r2SCAN+rVV10 run on Cs3ScSe3 (space group No. 12) finished: effective electron mass along a* = 1.0 m_e, electron mass parallel to the c-axis = 3.7 m_e, electron m* (∥ b) = 7.5 m_e
DFT-r2SCAN run on Fe3Ni4Zn (space group No. 47) finished: Fe 3d PDOS at E_F (states/eV/Fe atom) = 0.62, Ni 3d PDOS at E_F (states/eV/Ni atom) = 0.37, Zn 3d PDOS at E_F (states/eV/Zn atom) = 0.019
DFT-r2SCAN run on Sc4RhIr2Ga (space group R-3m) finished: L* (CIELAB colour) = 70, CIE 1976 a* coordinate = 5, color parameter b* = 10, CIELAB chroma C* = 11
r2SCAN+rVV10 run on KIO2Cl2 (space group No. 63) finished: average volume per atom = 25.1 A^3/atom
DFT-r2SCAN run on SrLa3VO8 (space group No. 63) finished: shortest V–O distance = 1.70 Å, shortest La–O distance = 2.36 Å, shortest Sr–O distance = 2.37 Å
DFT-r2SCAN run on SrInSn (space group No. 187) finished: reflectance at 450 nm = 41 %, reflectance at 550 nm = 48 %, reflectance at 633 nm = 41 %, reflectance at 650 nm = 39 %
DFT-r2SCAN run on CaMgRu2Ge2 (space group P4mm) finished: Bader partial charge averaged over Ca sites = 1.36 e, Bader partial charge averaged over Mg sites = 1.53 e, Bader partial charge averaged over Ru sites = -0.79 e, Bader partial charge averaged over Ge sites = -0.66 e
r2SCAN+rVV10 run on TiSbO3Cl (space group No. 12) finished: average volume per atom = 15.5 A^3/atom
DFT-r2SCAN run on Mg3Hf2Ni2 (space group No. 65) finished: second-order elastic constant C44 = 27.9 GPa, second-order elastic constant C55 = 66.1 GPa, second-order elastic constant C66 = 75.6 GPa
r2SCAN+U+rVV10 run on Cs2WSCl5 (space group No. 107) finished: net spin moment = 0.00 μB/atom
DFT-r2SCAN run on LaMg3Al2 (space group No. 71) finished: worst-axis resistivity scaling figure of merit ρ_0 × λ = 45.7 ×10⁻¹⁶ Ω m²
DFT-r2SCAN run on MnPaP2N6 (space group No. 15) finished: mean local plus induced spin moment per Mn atom = 3.91 Bohr magnetons
DFT-HSE06 run on Zr2TiFe4As4 (space group No. 6) finished: calculated band gap = 0.00 eV
DFT-r2SCAN run on Ba3SrAg (space group No. 11) finished: Bader partial charge averaged over Ba sites = 0.64 e, Bader partial charge averaged over Sr sites = 0.03 e, Bader partial charge averaged over Ag sites = -1.86 e
DFT-r2SCAN run on Mg3Ni4Ga (space group No. 139) finished: net spin moment = 0.15 μB/atom
DFT-r2SCAN run on CsRbMgPb (space group P21/m) finished: ΔE(VB1–VB2) = 0.04 eV
DFT-r2SCAN run on RbLu2CuSe3S (space group No. 63) finished: modulus of the lutetium nuclear quadrupole coupling e²Qq/h = 180 MHz, max. NQR freq. (Lu) = 38.6 MHz, Cu-site V_zz = -3.37 ×10²¹ V/m², EFG asymmetry (Cu) = 0.95, modulus of the copper nuclear quadrupole coupling e²Qq/h = 17.9 MHz, max. NQR freq. (Cu) = 10.2 MHz
r2SCAN+rVV10 run on Zr2SiAsSe2 (space group P-4m2) finished: modulus of rigidity = 60.4 GPa, Young modulus = 153 GPa, transverse contraction ratio = 0.27, mass density = 6.48 g/cc, bulk modulus (K) = 107 GPa, A^U = 0.64
DFT-r2SCAN run on SrCaO2 (space group No. 141) finished: average Bader volume of Sr = 16.3 Å3, average Bader volume of Ca = 12.3 Å3, average Bader volume of O = 16.7 Å3
r2SCAN+rVV10 run on C10H10N2O4 (space group No. 2) finished: average Bader volume of C = 8.3 Å3, average Bader volume of H = 6.0 Å3, average Bader volume of O = 14.8 Å3, average Bader volume of N = 19.9 Å3
r2SCAN+rVV10 run on CrPTeS3 (space group No. 12) finished: second-order elastic constant C44 = 12.4 GPa, second-order elastic constant C55 = 7.7 GPa, second-order elastic constant C66 = 38.8 GPa, second-order elastic constant C15 = 3.7 GPa, second-order elastic constant C25 = -3.7 GPa, second-order elastic constant C35 = 0.8 GPa
DFT-HSE06 run on Rb2CuCoCl6 (space group No. 12) finished: calculated band gap = 2.21 eV
DFT-r2SCAN run on HfNi15Sn4 (space group No. 123) finished: Hf-site V_zz = 4.85 ×10²¹ V/m², EFG asymmetry (Hf) = 0.00, modulus of the hafnium nuclear quadrupole coupling e²Qq/h = 395 MHz, max. NQR freq. (Hf) = 84.7 MHz
r2SCAN+rVV10 run on C7H14N4O5S (space group No. 1) finished: second-order elastic constant C24 = 3.4 GPa, second-order elastic constant C25 = 1.6 GPa, second-order elastic constant C26 = 11.5 GPa, second-order elastic constant C34 = -0.2 GPa, second-order elastic constant C35 = 4.0 GPa, second-order elastic constant C36 = 1.4 GPa